LAK run on Ga6AsP4N [P1] (remark: doubtful: it includes the strain energy of another functional's geometry) finished: energy of mixing from Ga3P2N and Ga3AsP2 in the Cc structure = 38.11 meV/atom